{"compound": "BaSrPtSi", "space_group": "R3m", "method": "r2SCAN+rVV10", "first-neighbor distance r(Pt–Si) [angstrom]": 2.47, "first-neighbor distance r(Sr–Si) [angstrom]": 3.21, "first-neighbor distance r(Ba–Pt) [angstrom]": 3.33}